First-principles data

With DFT (PBEsol), we obtain for Ru at the Ca position in cubic pyrochlore calcium pyroniobate (on 1 of 8 sublattice sites) an energy of substitution of 8.06 eV.
With r2SCAN meta-GGA, we obtain for Os at the Fe position (10-fold site) in Fe6B2Si (Immm, no. 71) (on 1 of 24 sublattice sites) an energy of substitution of 0.52 eV.
With r2SCAN meta-GGA, we obtain for Zn at the Cu position (site 3 of 3) in ordered YCu2Sn0.5Ge1.5 (C222, no. 21) (on 1 of 12 sublattice sites) an energy of substitution of 0.37 eV.
Calculations on Pt at the Ru position in filled skutterudite LaRu4As12 (on 1 of 8 sublattice sites) with r²SCAN+SOC (remark: doubtful: it includes the strain energy of another functional's geometry) yield an energy of substitution of -1.02 eV.
Calculations on P at the Se position (site 1 of 3) in a sheet of Hf2PtS3Se3 (on 1 of 9 sublattice sites) with r2SCAN meta-GGA yield an energy of substitution of 1.98 eV.
Calculations on Pb at the Ge position (site 1 of 2) in Ba4Ge2O (P2_1/m, no. 11) (on 1 of 8 sublattice sites) with MS-B86bl (remark: doubtful: it includes the strain energy of another functional's geometry) yield an energy of substitution of -0.20 eV.
With HSE06 hybrid DFT, we obtain for In at the Cd position (next to 3 S and 1 Te) in MgCd2STe2 (P3m1, no. 156) (on 1 of 8 sublattice sites) (remark: doubtful: it includes the strain energy of another functional's geometry) an energy of substitution of 0.88 eV.
Calculations on Pb at the Bi position (site 2 of 2) in Ag2Bi2O2SSe (P4mm, no. 99) (on 1 of 8 sublattice sites) with vdW-DF2 (remark: doubtful: it includes the strain energy of another functional's geometry) yield an energy of substitution of -0.03 eV.
Calculations on Hf at the Sr position (next to 3 Au and 4 Cu) in Sr2AuCu (P2_1/m, no. 11) (on 1 of 16 sublattice sites) with DFT (PBEsol) yield an energy of substitution of 1.52 eV.
Calculations on Cu at the Ta position in γ′-TaCo3 (on 1 of 8 sublattice sites) with MACE-MPA-0 (machine-learned potential) yield an energy of substitution of 2.38 eV.
With DFT (PBEsol), we obtain for Al at the Mg position in MgNi4P2 (P4_2/mnm, no. 136) (on 1 of 4 sublattice sites) an energy of substitution of 1.09 eV.
With HSE06+D3(BJ), we obtain for Bi at the Se position (site 2 of 6) in ordered In1.5Al0.5Se3 (Cm, no. 8) (on 1 of 18 sublattice sites) (remark: doubtful: it includes the strain energy of another functional's geometry) an energy of substitution of 1.84 eV.
Calculations on Cd at the Tl position in TlSbP2S6 (P2_1, no. 4) (on 1 of 4 sublattice sites) with AM05 (remark: doubtful: it includes the strain energy of another functional's geometry) yield an energy of substitution of 1.34 eV.
With SevenNet-0 (machine-learned potential), we obtain for Ba substituting for Sr in infinite-layer SrCuO2 (P4/mmm) (1 in 8) an energy of substitution of 0.62 eV.
Calculations on Si at the Al position in ordered Hf0.5Ti0.5Pd2Al (P-6m2, no. 187) (on 1 of 8 sublattice sites) with HSE06 hybrid DFT yield an energy of substitution of 0.11 eV.
With r2SCAN meta-GGA, we obtain for Sn at the As position in TaNbCAs (P-3m1, no. 164) (on 1 of 8 sublattice sites) an energy of substitution of 1.90 eV.